First-principles data

According to r2SCAN shifted to the HSE06 gap, Na$_6$PoO$_5$ in No. 107 has a photon energy hν at the 1 per micron onset of direct absorption of 3.23 eV, a computed onset energy in excess of the band gap E$_g$ of 0.15 eV, a photon energy hν at the 10 per micron onset of direct absorption of 3.30 eV, an optical absorption coefficient for vertical transitions at a wavelength of 589 nm of 0.00 per μm and an ideal solar conversion efficiency of a 0.5 micron thick PV cell without phonon-assisted absorption of 2.5 %.
At the r2SCAN shifted to the HSE06 gap with spin–orbit coupling level, BiInGeO$_5$ in No. 15 shows a photon energy hν at the 1 per micron onset of direct absorption of 3.75 eV, a computed onset energy in excess of the band gap E$_g$ of 0.14 eV, a photon energy hν at the 10 per micron onset of direct absorption of 4.01 eV, an optical absorption coefficient for vertical transitions at a wavelength of 589 nm of 0.00 per μm and an ideal solar conversion efficiency of a 0.5 micron thick PV cell without phonon-assisted absorption of 0.5 %.
At the r2SCAN+U shifted to the HSE06 gap level, double perovskite Y$_2$CoMnO$_6$ shows a photon energy hν at the 1 per micron onset of direct absorption of 3.04 eV, a computed onset energy in excess of the band gap E$_g$ of 0.44 eV, a photon energy hν at the 10 per micron onset of direct absorption of 3.08 eV, an optical absorption coefficient for vertical transitions at a wavelength of 589 nm of 0.00 per μm and an ideal solar conversion efficiency of a 0.5 micron thick PV cell without phonon-assisted absorption of 3.4 %.
At the r2SCAN shifted to the HSE06 gap level, Al$_2$MoO$_4$(SeO$_3$)$_2$ in No. 62 shows a photon energy hν at the 1 per micron onset of direct absorption of 5.02 eV, a computed onset energy in excess of the band gap E$_g$ of 0.03 eV, a photon energy hν at the 10 per micron onset of direct absorption of 5.40 eV, an optical absorption coefficient for vertical transitions at a wavelength of 589 nm of 0.00 per μm and an ideal solar conversion efficiency of a 0.5 micron thick PV cell without phonon-assisted absorption of 0.0 %.
At the r2SCAN+rVV10 shifted to the HSE06 gap level, C$_2$H$_{14}$F$_4$O$_5$SZr in No. 2 shows a photon energy hν at the 1 per micron onset of direct absorption of 6.38 eV, a computed onset energy in excess of the band gap E$_g$ of 0.05 eV, a photon energy hν at the 10 per micron onset of direct absorption of 6.43 eV, an optical absorption coefficient for vertical transitions at a wavelength of 589 nm of 0.00 per μm and an ideal solar conversion efficiency of a 0.5 micron thick PV cell without phonon-assisted absorption of 0.0 %.
According to r2SCAN shifted to the HSE06 gap, Mg2ZnMoO6 in R3 has a photon energy hν at the 1 per micron onset of direct absorption of 3.78 eV, a computed onset energy in excess of the band gap E$_g$ of 0.03 eV, a photon energy hν at the 10 per micron onset of direct absorption of 4.18 eV, an optical absorption coefficient for vertical transitions at a wavelength of 589 nm of 0.00 per μm and an ideal solar conversion efficiency of a 0.5 micron thick PV cell without phonon-assisted absorption of 0.3 %.
At the r2SCAN+rVV10 shifted to the HSE06 gap level, C$_{14}$H$_{12}$CdN$_8$S$_2$ in No. 2 shows a photon energy hν at the 1 per micron onset of direct absorption of 3.23 eV, a computed onset energy in excess of the band gap E$_g$ of 0.22 eV, a photon energy hν at the 10 per micron onset of direct absorption of 3.61 eV, an optical absorption coefficient for vertical transitions at a wavelength of 589 nm of 0.00 per μm and an ideal solar conversion efficiency of a 0.5 micron thick PV cell without phonon-assisted absorption of 1.7 %.
According to r2SCAN+rVV10 shifted to the HSE06 gap, C$_{21}$H$_{14}$N$_2$O in No. 4 has a photon energy hν at the 1 per micron onset of direct absorption of 3.23 eV, a computed onset energy in excess of the band gap E$_g$ of 0.02 eV, a photon energy hν at the 10 per micron onset of direct absorption of 3.34 eV, an optical absorption coefficient for vertical transitions at a wavelength of 589 nm of 0.00 per μm and an ideal solar conversion efficiency of a 0.5 micron thick PV cell without phonon-assisted absorption of 2.4 %.
According to r2SCAN shifted to the HSE06 gap, lead bromapatite (Pb$_5$(PO$_4$)$_3$Br) has a photon energy hν at the 1 per micron onset of direct absorption of 4.85 eV, a computed onset energy in excess of the band gap E$_g$ of 0.42 eV, a photon energy hν at the 10 per micron onset of direct absorption of 5.38 eV, an optical absorption coefficient for vertical transitions at a wavelength of 589 nm of 0.00 per μm and an ideal solar conversion efficiency of a 0.5 micron thick PV cell without phonon-assisted absorption of 0.0 %.
At the r2SCAN+U+rVV10 shifted to the HSE06 gap level, HgMnBr$_4$ in No. 166 shows a photon energy hν at the 1 per micron onset of direct absorption of 3.42 eV, a computed onset energy in excess of the band gap E$_g$ of 0.34 eV, a photon energy hν at the 10 per micron onset of direct absorption of 4.02 eV, an optical absorption coefficient for vertical transitions at a wavelength of 589 nm of 0.00 per μm and an ideal solar conversion efficiency of a 0.5 micron thick PV cell without phonon-assisted absorption of 1.7 %.
According to r2SCAN+U shifted to the HSE06 gap, Ag$_2$Mn$_3$Cl$_8$ in No. 166 has a photon energy hν at the 1 per micron onset of direct absorption of 4.93 eV, a computed onset energy in excess of the band gap E$_g$ of 0.60 eV, a photon energy hν at the 10 per micron onset of direct absorption of 5.54 eV, an optical absorption coefficient for vertical transitions at a wavelength of 589 nm of 0.00 per μm and an ideal solar conversion efficiency of a 0.5 micron thick PV cell without phonon-assisted absorption of 0.0 %.
According to r2SCAN shifted to the HSE06 gap, Ag$_2$PdF$_5$ in No. 15 has a photon energy hν at the 1 per micron onset of direct absorption of 2.92 eV, a computed onset energy in excess of the band gap E$_g$ of 0.19 eV, a photon energy hν at the 10 per micron onset of direct absorption of 2.97 eV, an optical absorption coefficient for vertical transitions at a wavelength of 589 nm of 0.00 per μm and an ideal solar conversion efficiency of a 0.5 micron thick PV cell without phonon-assisted absorption of 5.9 %.